First-principles data

Calculations on an ordered monolayer of the thiol C11H22S (R-SH → RS* + H*, R = undec-10-enyl, H* on a surface anion) on pristine (101) face of TiO2 in the anatase structure (3.45 molecules per square nanometre, with 2 in the computational cell) with BEEF-vdW on rev-vdW-DF2 geometries (remark: not checked against measurements; protons moved, so the layer isn't quite the equation's product) yield a per-molecule reaction energy ΔE_r (from the uncoated surface and gaseous reactant, ΔE_r < 0 favorable) of -1.16 eV.

Calculations on a Cl atom (bonded to Cl; accepting an H bond from O) of intact adsorbed Cl2 on hydroxylated monoclinic HfO2(-111), with 2.3 terminal OH and 2.3 bridging OH per nm² (coverage 0.76 per nm²) with r²SCAN on r²SCAN+rVV10 geometries yield a ground-state q_Bader(Cl) of -0.16 e.

Calculations on acetylacetone (enol) adsorbed on Ge(100)-(2×1), with one H on each dimer atom (coverage 0.78 per nm², intact) with r²SCAN+rVV10 yield a deformation energy of the substrate of 0.04 eV, a ΔE_def of the adsorbate of 0.01 eV, an interaction energy (E_int) of the distorted fragments, adsorbate and surface of -0.51 eV and a nonlocal dispersion contribution to the adsorption energy of -0.39 eV.

With RPBE//r²SCAN+rVV10, we obtain for the reaction MoCp2H2 → C10H11Mo* + H* (by C-H scission, with further changes of bonds; MoCp2H2 = bis(cyclopentadienyl)dihydridomolybdenum) on bare C54-TiSi2(001) (1.57 nm² cell) (remark: not checked against measurements; other bonds change too; the slab has a lower form) a ΔE_rxn (separated reactants → adsorbed products) of -0.25 eV.

Calculations on the aqueous Si(SiH3)3–Cl + F⁻ reaction (Si–Cl scission, cluster model of Si after halogen etching) (1 M etchant, 2 more waters treated explicitly, associative channel) with PBE0-D3(BJ)/SMD//B3LYP-D4 (remark: this method missed its lab check; the change with temperature is unreliable; rough, as its top isn't a saddle) yield a per-bond log10 TST rate (rate in s⁻¹) for 1 M etchant at T = 80 °C of 6.9.

With B2GP-PLYP-D3(BJ)//ωB97X-D3(BJ), we obtain for gaseous Mo(NtBu)(OH)2 (name: (tert-butylimido)dihydroxomolybdenum) (remark: not checked against measurements; a ground state's spin is unsure) an IP_vert of 6.85 eV, an adiabatic IP of 6.64 eV, a VEA of 0.17 eV and an adiabatic electron affinity of 0.85 eV.

With HSE06, we obtain for a scandium-for-silicon substitution (Sc_Si) in alpha-quartz silicon(IV) oxide (remark: not checked against measurements) a spectral width of the emission at T = 300 K (e⁻ capture, initial q = 0) of 0.85 eV.

With LAK on r²SCAN geometries, we obtain for an In atom (neighbours O at 2.02, 2.15, 2.17, 2.22 and 2.45 Å; H at 2.08 Å; nearest metal Ga at 2.97 Å; 2.08 Å from the defect) at interstitial H (charge 0; as H on metal; nearest metals Zn at 1.6 Å, In at 2.1 Å, Zn at 3.2 Å, In at 3.5 Å and Ga at 3.6 Å) in amorphous InGaZnO4 of low density (4.75 g/cm³) (remark: a learned potential made the glass; the structure isn't a minimum in HSE06; this form is never the stable one in HSE06) a local s spin magnetization inside the PAW sphere of -0.008 electrons, a p-orbital spin population in the atom's PAW sphere of 0.000 electrons and a d contribution to the atomic spin moment inside the PAW sphere of 0.015 electrons.

Calculations on gaseous GaMe2(NHMe)⁺ (doublet, cation of: dimethyl(methylamido)gallium) with ωB97X-D3(BJ) yield a distance between the central Ga atom and a coordinating C atom of 1.927 Å, an interatomic distance d(Ga-N) of 2.073 Å, a θ_C-Ga-C of 149 °, a minimum bond angle θ(C–Ga–N) of 105 ° and a largest C–Ga–N bond angle of 106 °.

Calculations on outward diffusion of N at the Al/Sc-terminated Al3Sc(111) surface (the most weakly bound atom of an adsorbed layer of 4.6 N atoms/nm² (4 per cell), with the others left on the surface, from its most stable site up to 2.15 Å deep to that on the surface) with rev-vdW-DF2 (remark: not checked against measurements) yield an overall energy barrier without zero-point correction of 0.72 eV, a shift in activation energy due to zero-point vibrations of -0.02 eV and a prefactor of the rate constant at 300 °C of 7.8e+12 s⁻¹.

With LAK on r²SCAN geometries, we obtain for a Ga atom (neighbours O at 1.82, 1.90, 1.92 and 1.96 Å; H at 1.75 Å; nearest metal Ga at 2.86 Å; 1.75 Å from the defect) at interstitial H (charge 0; as H on metal; nearest metals Ga at 1.8 Å, Ga at 2.2 Å, Ga at 2.6 Å, Ga at 2.8 Å and Ga at 3.4 Å) in a-Ga2O3 (remark: a learned potential made the glass; this form is never the stable one in HSE06) a local s spin magnetization inside the PAW sphere of -0.011 electrons, a p-orbital spin population in the atom's PAW sphere of 0.005 electrons and a d contribution to the atomic spin moment inside the PAW sphere of 0.025 electrons.

Calculations on interstitial hydrogen near the Si3N4/Si(001) heterointerface (1.0 Å into Si from interface 1, 1 N bond(s) at q = +1, 1 Si bond(s) at q = -1) with HSE06 (remark: one site in one model) yield a net spin magnetic moment in charge state -1 of 0.00 Bohr magnetons, a length of the shortest bond formed by the H atom, with Si, charge state -1 of 1.482 Å and an IAO charge of the H atom, charge state -1 of -0.14 e.

Calculations on a lithium-for-aluminum substitution (Li_Al) in alpha-aluminum(III) oxide (R-3c) with HSE06 yield a most positive stable charge state of 1 e and a lowest stable charge state of -2 e.

Calculations on an O atom (neighbours Zn at 1.96 Å (which has 4 O), In at 2.15 Å (5 O), In at 2.16 Å (6 O), In at 2.25 Å (6 O)) in amorphous phase of In-Ga-Zn-O with 2:1:2 cation stoichiometry (non-defective cell, melt-quench realization 4, spectrum broadened by 1 eV, photon energies calibrated using the experimental ZnO peak) with r²SCAN with half a core hole (remark: not checked against measurements; a learned potential made the glass) yield a cross section at the 1st of 2 maxima in the O K-edge NEXAFS spectrum of 0.94 Mb and an O K-edge XANES peak height (absolute cross section, 2nd of 2 peaks) of 1.02 Mb.

Calculations on a rhombohedrally stacked H-MoTe2 bilayer (AbA/BcB from bottom to top) (biaxially strained by +4%, stacking written from the bottom layer up, anion sites capitalized) with rev-vdW-DF2 (remark: not checked against measurements; sensitive to the choice of valence shells) yield an interlayer separation measured between the facing planes of atoms of 3.330 Å.

With ωB97X-D3(BJ), we obtain for gaseous ScCl2(OEt) (name: dichloro(ethoxo)scandium) a distance between the central Sc atom and a coordinating Cl atom of 2.304 Å, an interatomic distance d(Sc-O) of 1.819 Å, a θ_Cl-Sc-Cl of 123 °, a minimum bond angle θ(Cl–Sc–O) of 118 ° and a largest Cl–Sc–O bond angle of 119 °.

Calculations on the ninth transition state in the aqueous cleavage of the Si-N bond of Si(NH2)2F-NHSiH3 (a cluster model of silicon nitride) by F⁻ (6 further explicit waters, etchant at 1 mol/L, associative path; at this point: Si-N breaks) with B3LYP-D4/C-PCM yield a Si–N_LG distance (LG: leaving group) of 2.630 Å and a modulus of the imaginary frequency ω_i of 90 cm-1.

Calculations on a chromium-for-silicon substitution (Cr_Si) in β-trisilicon tetranitride (spin magnetic moments of 1 and 2 μB in charge states +1 and 0, respectively) with HISS (remark: such barriers missed their lab check, and real ones can be far lower) yield a classical barrier to hole trapping by the defect in charge state 0, from configuration-coordinate curves of 0.02 eV and a ΔE_b for h⁺ capture (Marcus), initial charge state 0 of 0.02 eV.

With harmonic transition-state theory on optB88-vdW//rev-vdW-DF2, we obtain for the dissociation of adsorbed Ti(C2H4)(CH3)Cl2 into adsorbed Ti(CH3)Cl2 and C2H4 on the Al-terminated Al3Ti(110) surface (remark: the same calculation in rev-vdW-DF2 missed its lab check on barriers) a log10 k_fwd (s⁻¹) at 200 °C of 7.9, a log10 k_fwd (s⁻¹) at 300 °C of 8.9, a log10 k_fwd (s⁻¹) at 400 °C of 9.5 and a 300 °C reverse rate constant per site at unit coverages, log10(k/s⁻¹) of 12.2.

Calculations on Zr2Ni2Sn (P42/mnm) (r2SCAN structure) with r2SCAN yield a product of bulk resistivity and electron mean free path for current along a, with constant mean free path of 30.7 ×10⁻¹⁶ Ω m², a product of bulk resistivity and electron mean free path for current along c, with constant mean free path of 17.9 ×10⁻¹⁶ Ω m² and a ρ·λ (constant-MFP model, with ρ taken as 3/Tr σ) of 24.8 ×10⁻¹⁶ Ω m².

Calculations on thermal atomic layer deposition of Ru on Ru(0001) from Ru(PF3)5 and N2O, with Ru(PF3)5 dosed first (doses: 10 Pa for 2 s then 100 Pa for 10 s, with 5 s purges) with a mean-field microkinetic model on r²SCAN+rVV10//rev-vdW-DF2 (worse than guessing on published processes) (remark: this model missed its lab check; no growth of Ru, with solid RuO2 favoured; that may be false, as this functional puts deposition too far uphill) yield a net growth per cycle (GPC) of Ru at 100 °C of 0.00 atoms/nm² and a net growth per cycle (GPC) of Ru at 200 °C of 0.011 atoms/nm².

With DD-RSH-CAM, we obtain for a strontium-for-aluminum substitution (Sr_Al) in wurtzite aluminium nitride (P6_3mc) (remark: a lower state may be missing; a further charge may be stable; this method missed its lab check) a most positive stable charge state of 2 e and a lowest stable charge state of -1 e.

Calculations on an antimony-for-aluminum substitution (Sb_Al) in Al7GaN8 (Cm) (ordered alloy, Wyckoff position 4b, coordinated by 4 N at an average distance of 1.89 Å) with r2SCAN yield a nearest-neighbor Sb-N distance (charge state -2) of 2.16 Å and a magnitude of the Sb displacement from its lattice site for defect charge -2 of 0.44 Å.

With scalar-relativistic LDA, we obtain for an isolated pair of neutral Al and Mn atoms (lowest electronic state found, relative to the separate atoms) (remark: not checked against measurements) a two-body interaction energy at 1.6 Å separation of 2.852 eV, a two-body interaction energy at 1.8 Å separation of 0.092 eV, a two-body interaction energy at 2 Å separation of -1.043 eV and a two-body interaction energy at 2.2 Å separation of -1.403 eV.